At the DD-PBE0 level, chlorine interstitial (Cl_i) in a-In-Ga-Zn-O with In:Ga:Zn = 1:2:1 (at a site where it rests at charge -1 as a chloride ion, with Cl bonded to Zn at 2.27 Å, Zn at 2.57 Å, Fermi level at the conduction band minimum, against ½Cl2) (remark: a learned potential made the glass; not checked against measurements; one site in one model) shows a ΔE_f (charge -1) of -1.14 eV.